First-principles data

formula, case, method, remark, result
interstitial H in amorphous In-Ga-Zn oxide (In:Ga:Zn = 1:1:2), "162-atom sample no. 5, Fermi level at the conduction band minimum, against ½H2", HSE06, a learned potential made the glass; not checked against measurements, E_f at the most stable site (q = +1) -1.01 eV; formation energy at the most stable site in charge state -1 (hydride only at charge -1) 0.80 eV
acac overlayer on the (0001) face of ruthenium, "1.02 nm² cell, acac: acetylacetonate", RPBE//rev-vdW-DF2, "not checked against measurements; a forced packing, past saturation", "adlayer energy of formation normalized per adsorbate, 5.9 adsorbates per nm², reference gases CH₄, H₂O and H₂ 8.22 eV"
isolated neutral Be–Re atom pair, "head-on approach along the lowest potential curve found, at the stated c.m. energy", scalar-relativistic MP2, "not checked against measurements; lacks spin-orbit coupling, which matters here", r_min(E = 1 eV) 1.783 Å; r_min(E = 3 eV) 1.555 Å; r_min(E = 10 eV) 1.288 Å; r_min(E = 30 eV) 1.042 Å; r_min(E = 100 eV) 0.791 Å
an O vacancy near the interface of HfO2 on Si(001), "0.3 Å into the amorphous HfO2 from interface 1, the upper (001) face of Si against HfO2, at a site bonded to 1 Hf + 2 Si", TASK, one site in one model; one charge is only metastable; the defect moves or rebonds away from this site; a nearby site is lower; the same calculation in HSE06 missed its lab check, Fermi energy relative to the Si VBM at which charge states +1 and 0 are equally stable -0.78 eV